Calculations on Al4La3Ge2(010) [C2/m] (6.5 Å thick layer) with DFT-r2SCAN yield a density of states within about 0.2 eV of the Fermi level of 0.628 states/eV per atom.

With DFT (LDA), we obtain for InAl3Ba6O12 [Amm2] (remark: doubtful: it includes the strain energy of another functional's geometry) a formation energy of -3.1 eV/atom.

Calculations on Cl substituting for N in Y9In3N2 [P-3m1] (1 in 4) with BEEF-vdW (remark: doubtful: it includes the strain energy of another functional's geometry) yield a substitution energy of 1.8 eV.

Calculations on a Sn-for-Sb substitution in a sheet of Cu2Sb2S5 (substitution level 1/8) with DFT-r2SCAN (remark: doubtful: the cells may differ in a second way, such as a distortion that only some of them made, so their differences needn't come from the stated change) yield a lattice constant a of 3.758 Å, a lattice constant b of 6.268 Å, a height between the outermost atoms of 6.062 Å and a change in area per atom of 0.451 %.